crystal, symmetry, system, method, remark, highest-frequency Γ mode without LO–TO splitting [cm-1]
InB3N3As, "P3m1, trigonal", -, PET-OMAD-S (machine-learned potential), without LO-TO splitting, 1448
Ga2TeSSe, "Cc, monoclinic", -, PBEsol, without LO-TO splitting, 350
Cs3KS2, P-4m2, -, r2SCAN, without LO-TO splitting, 177
In2BNP2, Cm, -2.25% uniaxial strain along [001], MACE-MPA-0 (machine-learned potential), without LO-TO splitting, 657